Simulation summary

At the OFR2 level, ordered Mg0.5Zn0.5Se (I-42d) (remark: doubtful: it includes the strain energy of another functional's geometry) shows an E_f of -1.02 eV/atom.
According to SCAN+rVV10, IrIn3 (Pnma) (remark: doubtful: it includes the strain energy of another functional's geometry) has an E_f of -0.26 eV/atom.
According to HSE06, BaCuAs (I41md) (remark: doubtful: it includes the strain energy of another functional's geometry) has an E_f of -0.89 eV/atom.
According to vdW-DF-C09, Ag3AuGeSb3 (P4/mmm) (remark: doubtful: it includes the strain energy of another functional's geometry) has an E_f of 0.29 eV/atom.
According to LDA, Ga2AlB2As5 (R3m) (remark: doubtful: it includes the strain energy of another functional's geometry) has an E_f of -0.05 eV/atom.
At the LDA level, In4Pb3GeTe4 (Pm) (remark: doubtful: it includes the strain energy of another functional's geometry) shows an E_f of -0.06 eV/atom.
According to PBEsol, BaCu2InSe2S2 (Fmm2) has an E_f of -0.73 eV/atom.
According to PBEsol, Ag8In2Sn (C2/m) has an E_f of -0.04 eV/atom.